{"compound": "MgCdSSe", "space_group": "P3m1", "system": "at 3 gigapascals", "method": "TASK", "mean electron effective mass [m_e]": 0.25}
{"compound": "LaLuCu2O2Se2", "space_group": "P4mm", "method": "HISS", "calculated band gap [eV]": 2.62}
{"compound": "KB3S5", "space_group": "P1", "system": "+1.2% uniaxial strain along [010]", "method": "DFT (LDA)", "calculated smallest direct gap [eV]": 2.514}
{"compound": "Mg3ZnO4", "space_group": "Cmmm", "system": "(001)-plane biaxial strain: +1%", "method": "DFT (r2SCAN)", "energy relative to the unstrained cell [meV/atom]": 2.094, "mean in-plane stress, positive in tension [GPa]": 3.737}